r2SCAN meta-GGA run on orthorhombic MgHg2Zn3Te6 in Pmm2, under an applied pressure of 2 GPa finished: computed smallest direct gap = 1.063 eV
M05-2X run on triclinic C2H5N11O2 in P-1, under an applied pressure of 4.5 GPa finished: computed smallest direct gap = 5.958 eV
DFT-LDA run on trigonal MgGeZn4O6 in P3, in the unit cell of MgCdZn4O6 (remark: doubtful: a control may not isolate what it is meant to, or may not be quite as described) finished: computed smallest direct gap = 1.774 eV
HSE06 hybrid DFT run on rhombohedral Au3TaS3Te in R3m finished: computed smallest direct gap = 2.244 eV, hole mass (harmonic mean over directions) = 0.471 m_e
HSE06 hybrid DFT run on C40 CrSi2 in P6222, +1% uniaxial strain along [11-20] finished: computed smallest direct gap = 1.618 eV, energy relative to the unstrained cell = 1.408 meV/atom, uniaxial stress, positive in tension = 4.101 GPa [expt.: unstrained CrSi2 (P6222): smallest direct gap = 0.67 eV (optical absorption)]
SCAN run on monoclinic C4O2Te4 in P21/c finished: computed smallest direct gap = 1.755 eV
HSE06+D3(BJ) run on monoclinic C6H14O5 in C2, under an applied pressure of 1.5 GPa finished: computed smallest direct gap = 7.878 eV, hole mass (harmonic mean over directions) = 2.036 m_e
HSE06 hybrid DFT run on monoclinic In2Ga3P4As in Cm, ε = +2% along [100], all other strain components zero finished: computed smallest direct gap = 1.480 eV, energy relative to the unstrained cell = 3.893 meV/atom, uniaxial stress, positive in tension = 2.943 GPa
N12-SX run on Pb5SnSe6 in P-3m1, +3% uniaxial strain along [0001] finished: computed smallest direct gap = 0.690 eV
HSE06 hybrid DFT run on rhombohedral K3Ag3SbAs in R3m finished: computed smallest direct gap = 1.877 eV, median energy of the optical transitions = 3.673 eV
rSCAN run on trigonal Cs2YScO4 in P-3m1 finished: computed smallest direct gap = 3.447 eV
DD-RSH-CAM run on C10H4Br2N4S4 in P21/c, at 1 GPa finished: computed smallest direct gap = 2.714 eV